Calculated properties

1. polar orthorhombic (Pca21) Hf0.5Zr0.5O2 with Mg on 3.12% of the cation sites and compensating vacancies on 1.56% of the O sites, (001) film at +3% biaxial strain, one quasi-random Zr16Hf15MgO63 cell, uniform polarization reversal with the polar and spacer layers swapping roles: r²SCAN+rVV10 saddle-point volume per cation site 35.04 Å³, theoretical band gap (at the transition state) 4.05 eV
2. zinc- and tin-codoped wurtzite GaN, with 25% and 25% of cation sites occupied, respectively, cell and ions relaxed to zero stress, single Ga24Zn12Sn12N48 SQS cell: r²SCAN+rVV10 cell volume divided by the number of cation sites 24.70 Å³, c-to-a ratio 1.624, u_avg (wurtzite internal parameter) 0.3770
3. O-deficient orthorhombic Pca2_1 ZrO2 with uncompensated vacancies on 3.12% of the O sites, lattice-matched to the (001) plane of the polar phase at -2% biaxial strain, in its own lowest-energy orientation, Zr32O62 supercell: r²SCAN+rVV10 cell volume divided by the number of cation sites 33.83 Å³, mean of the two in-plane normal stresses (positive in tension) 0.1 GPa
4. Tb-doped polar orthorhombic HfO2 (Pca2₁) with Tb on 6.25% of cation sites and charge-compensating vacancies on 1.56% of O sites, stress-free, one Hf30Tb2O63 SQS, homogeneous ferroelectric reversal along the tetragonal-mediated path: r²SCAN+rVV10 (remark: the tetragonal structure is distorted; 4f levels left out) saddle-point volume per cation site 33.58 Å³, theoretical band gap (at the transition state) 4.31 eV